orthorhombic PdPt2Zn8 (Immm, #71) by r²SCAN → lowest optical phonon frequency at Γ 31 cm^-1, ω_max(Γ) without LO-TO splitting 209 cm^-1
ilmenite-type CuVO3 (R-3, #148) by r²SCAN+rVV10 → lowest optical phonon frequency at Γ 128 cm^-1, wavenumber of the highest vibrational mode at the Brillouin zone center with TO–LO splitting 712 cm^-1
tetragonal spinel CoMn2O4 by r²SCAN+U → lowest optical phonon frequency at Γ 129 cm^-1
orthorhombic Si2N3H (Cmc2_1, #36) by r²SCAN+rVV10 → lowest optical phonon frequency at Γ 215 cm^-1, wavenumber of the highest vibrational mode at the Brillouin zone center with TO–LO splitting 3454 cm^-1